Simulation summary

| Compound | Symmetry | System | Method | Remark | Result |
|---|---|---|---|---|---|
| SiH(NMe2)3 adsorbed on TiN(111), with a full layer of O in the places of the next N, and H on one O in three | - | not dissociated, surface concentration 1.08E14 cm-2 | r2SCAN+rVV10 | an idealized termination | Bader charge on the adsorbate (net, positive for electron loss) 0.10 e; Φ(with adsorbate) − Φ(without adsorbate) -0.33 eV |
| non-crystalline SiO2 with 4.1 surface OH groups per square nanometer | - | reaction [C2F3O2]* + Mo(CO)6 → [C2F3O2]Mo(CO)5* + CO at a full inhibitor layer of CF3COOH (bound by CF3COOH + OH* → C2O2F3* + H2O; 3.4 per nm²), less one molecule per cell,, 1.45 nm² surface unit cell, gas-phase pressure of 10 Pa | transition-state theory on r2SCAN+rVV10 | not checked against measurements; an unconfirmed saddle; one patch of a glass that a learned potential made; the slab has a lower form; with estimated vibrations | log10 of the first-order pre-exponential factor for reaction of the adsorbed species in s⁻¹ at 250 °C 13.0; log10 of the forward rate constant from the adsorbed state (s⁻¹) at 250 °C -1.6 |
| initially clean m-HfO2(-111) after O → 2 F exchange at 1.5 O sites per nm² | - | 1.31 nm² surface cell | HSE06//r2SCAN+rVV10 | - | surface-modification-induced change in vacuum level relative to the electrostatic potential at the slab center 0.12 eV |
| reaction Mo(CH2CHCH2)Cp(CO)2* → Mo(cyclo[CCHCHCHCH])(CH2CHCH2)(CO)2* + H* on Mo(110) | - | - | rev-vdW-DF2 | it probably has a faster way to split | d(C–H) at the transition state for the bond being cleaved 1.45 Å; ν‡ (magnitude of the imaginary frequency, fixed slab) 919 cm⁻¹; net Bader charge on the adsorbate in the activated complex -3.06 e; zero-point vibrational energy correction to the forward reaction barrier -0.19 eV |
| a-InGaZnO4 (cooling rate 270 K/ps) | - | O atom (bonded to 1 In, 1 Ga and 2 Zn; 2.74 Å from the defect) at interstitial H (charge +1; as a hydroxyl; nearest metals In at 2.6 Å, In at 2.7 Å, In at 2.8 Å, Ga at 2.8 Å and Zn at 2.9 Å) | LAK on r2SCAN geometries | such values missed their lab check; a learned potential made the glass; includes a lasting rearrangement of the glass | NQCC C_Q for ¹⁷O 4.31 MHz |
| 2H-MoSe2 | - | Al(i) | r2SCAN+rVV10 with HSE06 band edges + a hydrogenic model with r2SCAN's band mass | a lower state may be missing | (+1/0) charge transition level above the VBM 1.34 eV; donor ionization energy (+1/0) 0.05 eV |
| Si0.5Ge0.5(100) with 6.5 O atoms per nm² adsorbed onto its 2×1 phase of doubly Cl-occupied dimers (one Cl on each atom) | - | reaction H2O(g) → O(surface) + H2(g), 1.23 nm² surface cell | RPBE//r2SCAN+rVV10 | r2SCAN+rVV10 missed its lab check on metals; a rebuilt layer, which a real surface needn't reach; one random arrangement of the alloy | average ΔE of reaction over the coverage range from zero to the present coverage -0.85 eV |
| reaction Cu(hfac)(vtms)* → Cu(hfac)* + vtms* on Al-terminated θ-CuAl2(001) precovered with 5.5 CH3 per nm² | - | 1.83 nm² cell, hfac: hexafluoroacetylacetonate, vtms: vinyltrimethylsilane, SiC5H12 | RPBE//rev-vdW-DF2 | the surface itself rearranges; the layer rearranges into a higher form than its reference, and a lower one may exist; it may split as it lands; the saddle has no imaginary mode on a rigid slab; further bonds break past the saddle; the reactant is unbound in this method, so this means little | energy barrier for the surface reaction from the adsorbed initial state 0.69 eV |
| (010) facet of YF3 | - | ligand transfer F* + Hacac → acac* + HF, which hands acac to a top Y atom (originally bonded to 8 F), 1.66 nm² surface cell | rev-vdW-DF2//r2SCAN+rVV10 | r2SCAN+rVV10 missed its lab check on barriers | energy barrier from the adsorbed state 0.51 eV; relative energy of the transition state, with the separated reactants as zero -0.57 eV; reverse activation barrier relative to the adsorbed products 0.18 eV; overall energy barrier, desorption included (largest energy rise from any state to any later state) 1.14 eV |
| cyclo[C(CHCH2)CHCHCHCH] surface species on ruthenium (10-11) | - | - | RPBE//rev-vdW-DF2 | the same calculation in rev-vdW-DF2 missed its lab check | E_form using CH4 gas and H2 gas as references 7.38 eV |
| diamond cubic Si | Fd-3m | Cu(Si), charge +1, spin 1, about C3v symmetry, nucleus: Si with 4 Si at 2.35 to 2.39 Å, 3.87 Å from the atom with the most spin, mean of 3 alike | DD-PBE0 on HSE06 geometries | the ground state is unsure | Voronoi spin population of the atom 0.018 electrons |
| aq. ClO⁻ oxidation of Si(GeH3)(OH)2-GeH3 (Si-Ge bond, cluster model for SiGe) | - | 3 extra explicit H2O, [etchant] = 1 M, multistep oxidation pathway | ωB97M-V/SMD//B3LYP-D4 | this method missed its lab check; the vibrations don't confirm a saddle | ΔG‡(TS1) vs. separated reactants (Si–O formation, 25 °C) 39.1 kJ/mol |